Computed values

crystal & space group & case & method & remark & result \\
\hline
β-ditantalum nitride & - & crystal structure from r2SCAN & HSE06 + Boltzmann transport with a constant mean free path & the same calculation in r2SCAN missed its lab check; so anisotropic that a polycrystal's value can lie far from the mean & low-field ordinary Hall constant at 295 K for a field applied along the a direction (positive if hole-like) -0.226 ×10⁻¹⁰ m³/C; 295 K low-field ordinary Hall coefficient (B along c, electrons negative, holes positive) 0.926 ×10⁻¹⁰ m³/C; direction-averaged ordinary low-field Hall coefficient R_H at 295 K (negative for electrons) 0.158 ×10⁻¹⁰ m³/C \\
alpha-diplatinum silicide & - & - & PBEsol + Boltzmann transport with electron-phonon scattering & the same calculation in r2SCAN missed its lab check on Hall coefficients for a constant mean free path; so anisotropic that a polycrystal's value can lie far from the mean & low-field ordinary Hall constant at 295 K for a field applied along the a direction (positive if hole-like) -0.797 ×10⁻¹⁰ m³/C; 295 K low-field ordinary Hall coefficient (B along c, electrons negative, holes positive) 0.691 ×10⁻¹⁰ m³/C; direction-averaged ordinary low-field Hall coefficient R_H at 295 K (negative for electrons) -0.301 ×10⁻¹⁰ m³/C; Hall mobility μ_H limited by electron-phonon scattering (T = 295 K, from orientationally averaged quantities) 7.3 cm²/(V s) \\
SrMgIn3 & I-4m2 & crystal structure from r2SCAN & LAK + Boltzmann transport with a constant relaxation time & the same calculation in r2SCAN missed its lab check on Hall coefficients for a constant mean free path; so anisotropic that a polycrystal's value can lie far from the mean & low-field ordinary Hall constant at 295 K for a field applied along the a direction (positive if hole-like) -0.693 ×10⁻¹⁰ m³/C; 295 K low-field ordinary Hall coefficient (B along c, electrons negative, holes positive) -0.600 ×10⁻¹⁰ m³/C; direction-averaged ordinary low-field Hall coefficient R_H at 295 K (negative for electrons) -0.662 ×10⁻¹⁰ m³/C \\
SrPd2P2 & I4/mmm & crystal structure from r2SCAN & r2SCAN + Boltzmann transport with a constant mean free path & this method missed its lab check; the mean Hall coefficient's sign depends on the scattering that is assumed; the bands' parts of the mean Hall coefficient nearly cancel, so unequal scattering could change even its sign & low-field ordinary Hall constant at 295 K for a field applied along the a direction (positive if hole-like) 0.175 ×10⁻¹⁰ m³/C; 295 K low-field ordinary Hall coefficient (B along c, electrons negative, holes positive) 0.227 ×10⁻¹⁰ m³/C; direction-averaged ordinary low-field Hall coefficient R_H at 295 K (negative for electrons) 0.192 ×10⁻¹⁰ m³/C \\
Y3Ir & Pnma & geometry optimized at the r²SCAN level, axis convention c < a < b & r2SCAN + Boltzmann transport with a constant relaxation time & this method missed its lab check on Hall coefficients for a constant mean free path; a component's sign depends on the scattering that is assumed & low-field ordinary Hall constant at 295 K for a field applied along the a direction (positive if hole-like) 17.4 ×10⁻¹⁰ m³/C; low-field ordinary Hall constant at 295 K for a field applied along the b direction (positive if hole-like) -0.335 ×10⁻¹⁰ m³/C; 295 K low-field ordinary Hall coefficient (B along c, electrons negative, holes positive) 13.1 ×10⁻¹⁰ m³/C; direction-averaged ordinary low-field Hall coefficient R_H at 295 K (negative for electrons) 10.1 ×10⁻¹⁰ m³/C \\
beta-copper(II) selenide & - & r2SCAN-optimized geometry with lattice parameters a < b < c & HSE06 + Boltzmann transport with a constant mean free path & the same calculation in r2SCAN missed its lab check; a component's sign depends on the scattering that is assumed; so anisotropic that a polycrystal's value can lie far from the mean & low-field ordinary Hall constant at 295 K for a field applied along the a direction (positive if hole-like) 1.59 ×10⁻¹⁰ m³/C; low-field ordinary Hall constant at 295 K for a field applied along the b direction (positive if hole-like) 8.03 ×10⁻¹⁰ m³/C; 295 K low-field ordinary Hall coefficient (B along c, electrons negative, holes positive) 7.69 ×10⁻¹⁰ m³/C; direction-averaged ordinary low-field Hall coefficient R_H at 295 K (negative for electrons) 5.77 ×10⁻¹⁰ m³/C \\
Mo3Pd2N & P4132 & r2SCAN structure & r2SCAN + Boltzmann transport with a constant mean free path & this method missed its lab check; the mean Hall coefficient's sign depends on the scattering that is assumed; the bands' parts of the mean Hall coefficient nearly cancel, so unequal scattering could change even its sign & low-field Hall coefficient R_0 at T = 295 K 2.85 ×10⁻¹⁰ m³/C \\
C14 SrMg2 & - & crystal structure from r2SCAN & HSE06 + Boltzmann transport with a constant relaxation time & the same calculation in r2SCAN missed its lab check on Hall coefficients for a constant mean free path & low-field ordinary Hall constant at 295 K for a field applied along the a direction (positive if hole-like) 9.00 ×10⁻¹⁰ m³/C; 295 K low-field ordinary Hall coefficient (B along c, electrons negative, holes positive) 3.23 ×10⁻¹⁰ m³/C; direction-averaged ordinary low-field Hall coefficient R_H at 295 K (negative for electrons) 7.08 ×10⁻¹⁰ m³/C \\